Computed values

tetragonal La2Mg3 (P4/mmm, tetragonal)
functional: r²SCAN
log moment slope with log volume: 4.83
hydrostatic bulk modulus: 33.6 GPa

tetragonal GaIrMn2 (P4/mmm, tetragonal)
functional: r²SCAN
log moment slope with log volume: 0.66
hydrostatic bulk modulus: 156 GPa

olivine-type nickel(III) phosphate
functional: r2SCAN+U
log moment slope with log volume: 1.67
hydrostatic bulk modulus: 66.5 GPa

tetragonal Co2IrV2 (P4/mbm, tetragonal)
functional: r²SCAN
log moment slope with log volume: 7.54
hydrostatic bulk modulus: 240 GPa

cubic O7Pt2Sr2 (Fd-3m, cubic)
functional: r²SCAN
log moment slope with log volume: 0.07
hydrostatic bulk modulus: 157 GPa

trigonal BiCo2O6 (P-31m, trigonal)
functional: r2SCAN+U
log moment slope with log volume: 0.36
hydrostatic bulk modulus: 189 GPa

orthorhombic AlAuEu (Pnma, orthorhombic)
functional: r²SCAN
log moment slope with log volume: 0.04
hydrostatic bulk modulus: 71.4 GPa

monoclinic O4RhRu (P2_1/c, monoclinic)
functional: r²SCAN
log moment slope with log volume: 3.01
hydrostatic bulk modulus: 265 GPa

tetragonal GaScZr2 (P4/mmm, tetragonal)
functional: r²SCAN
log moment slope with log volume: 9.54
hydrostatic bulk modulus: 87.4 GPa

monoclinic NiP4V3 (Pm, monoclinic)
functional: r²SCAN
log moment slope with log volume: 6.50
hydrostatic bulk modulus: 124 GPa

Sr2PtScO6 (C2/m)
functional: r²SCAN
log moment slope with log volume: 0.15
hydrostatic bulk modulus: 164 GPa

triclinic PdRh2Sr8 (P-1, triclinic)
functional: r²SCAN
log moment slope with log volume: 2.77
hydrostatic bulk modulus: 17.6 GPa

tetragonal Cu2NiRh (P4mm, tetragonal)
functional: r²SCAN
log moment slope with log volume: 1.17
hydrostatic bulk modulus: 192 GPa

cubic CrGeMn2 (F-43m, cubic)
functional: r²SCAN
log moment slope with log volume: 0.63
hydrostatic bulk modulus: 96.1 GPa

Mn6FeCo (P4/mmm)
functional: r²SCAN
log moment slope with log volume: 0.72
hydrostatic bulk modulus: 112 GPa

Y6Fe2Ga (Immm)
functional: r²SCAN
log moment slope with log volume: 1.12
hydrostatic bulk modulus: 54.2 GPa

orthorhombic FeMn3Sc2 (Cmcm, orthorhombic)
functional: r²SCAN
log moment slope with log volume: 1.23
hydrostatic bulk modulus: 75.5 GPa

YBiFe6(BO3)8 (P2)
functional: r2SCAN+U
log moment slope with log volume: 0.04
hydrostatic bulk modulus: 171 GPa

Cr2IrC (P63/mmc)
functional: r²SCAN
log moment slope with log volume: 2.33
hydrostatic bulk modulus: 247 GPa

Fe6GeB2 (Immm)
functional: r²SCAN
log moment slope with log volume: 0.85
hydrostatic bulk modulus: 181 GPa

orthorhombic Rh2VZn (Pmmm, orthorhombic)
functional: r²SCAN
log moment slope with log volume: 1.22
hydrostatic bulk modulus: 215 GPa

monoclinic Cu2FePd8 (C2/m, monoclinic)
functional: r²SCAN
log moment slope with log volume: 0.21
hydrostatic bulk modulus: 179 GPa

quaternary Heusler MnCoRhSn (F-43m)
functional: r²SCAN
log moment slope with log volume: 0.46
hydrostatic bulk modulus: 166 GPa

tetragonal As2CoRhSr (I-4m2, tetragonal)
functional: r²SCAN
log moment slope with log volume: 0.91
hydrostatic bulk modulus: 71.9 GPa